Computed values

La<sub>2</sub>CuIrO<sub>6</sub> [P-1] by r2SCAN+rVV10 -> mass per unit volume 8.53 g/cm3, formation energy ΔE<sub>cp</sub> relative to the most competing phases 17 meV per atom, E<sub>coh</sub> 6.07 eV atom⁻¹, DOS(E<sub>F</sub>) 0.15 per eV per atom
YNiBN [P4/nmm] by DFT (PBE) -> mass per unit volume 6.22 g/cm3, formation energy ΔE<sub>cp</sub> relative to the most competing phases -20 meV per atom, E<sub>coh</sub> 6.21 eV atom⁻¹, DOS(E<sub>F</sub>) 0.39 per eV per atom
Fe<sub>3</sub>UO<sub>6</sub> [R-3] by r2SCAN+rVV10 -> mass per unit volume 6.94 g/cm3, formation energy ΔE<sub>cp</sub> relative to the most competing phases 111 meV per atom, E<sub>coh</sub> 5.96 eV atom⁻¹
HfMn [Pm-3m] by DFT (r2SCAN) -> mass per unit volume 10.86 g/cm3, formation energy ΔE<sub>cp</sub> relative to the most competing phases 142 meV per atom, E<sub>coh</sub> 4.80 eV atom⁻¹, DOS(E<sub>F</sub>) 1.65 per eV per atom
ZnWMoO7 [P21/m] by DFT (r2SCAN) -> mass per unit volume 6.32 g/cm3, formation energy ΔE<sub>cp</sub> relative to the most competing phases 84 meV per atom, E<sub>coh</sub> 5.53 eV atom⁻¹
Ba2YbRuO6 [Fm-3m] by DFT (r2SCAN) -> mass per unit volume 7.51 g/cm3, formation energy ΔE<sub>cp</sub> relative to the most competing phases -81 meV per atom, E<sub>coh</sub> 5.60 eV atom⁻¹
Cs<sub>2</sub>KSb [Cmcm] by DFT (PBE) -> mass per unit volume 3.15 g/cm3, formation energy ΔE<sub>cp</sub> relative to the most competing phases 75 meV per atom, E<sub>coh</sub> 1.56 eV atom⁻¹, DOS(E<sub>F</sub>) 0.05 per eV per atom
VO<sub>2</sub>(M1) [P2<sub>1</sub>/c] by r2SCAN+U -> mass per unit volume 4.64 g/cm3 [experiment: density 4.654 g/cm³]